Calculated properties

H-terminated Si(111) with one H per top-layer Si atom, etch step (*Si)3SiF + H2O(g) → (*Si)2SiF(OH) + *SiH (H2O breaking the Si-Si back bond), 1.15 nm² supercell / transition-state theory on ωB97M-V//r2SCAN+rVV10 with a CCSD(T) cluster correction (remark: r2SCAN+rVV10 missed its lab check on barriers) / log10 of the rate of crossing the barrier in s⁻¹ (from the gas at 1 Torr, per free site, 25 °C) -25.6 / log10 of the rate of crossing the barrier in s⁻¹ (from the gas at 1 Torr, per free site, 250 °C) -13.7 / log10 of the rate of crossing the barrier in s⁻¹ (from the gas at 1 Torr, per free site, 600 °C) -7.1 / log10 of the rate constant of crossing the barrier in s⁻¹ (from the adsorbed state, 25 °C) -19.4 / log10 of the rate constant of crossing the barrier in s⁻¹ (from the adsorbed state, 250 °C) -6.5
the gas-phase ion-pair formation e⁻ + ZrCl3(OPh) → ZrCl3⁺ + OPh⁻ + e⁻ / B2GP-PLYP-D3(BJ)//ωB97X-D3(BJ) (remark: not checked against measurements) / thermochemical threshold energy at 0 K 9.96 eV
N_O defect in amorphous Ga2O3, average over sites / HSE06 (relaxed in HSE06) (remark: a learned potential made the glass; not checked against measurements, and a related check on crystals missed) / effective correlation energy U 0.06 eV
RhHg2 (space group P4/mmm, tetragonal), r²SCAN geometry / LAK / product ρλ of resistivity and mean free path (constant mean free path, along a) 14.8 ×10⁻¹⁶ Ω m² / product ρλ of resistivity and mean free path (constant mean free path, along c) 18.8 ×10⁻¹⁶ Ω m² / product ρλ of resistivity and mean free path (constant mean free path, from the conductivity's mean over directions) 15.9 ×10⁻¹⁶ Ω m²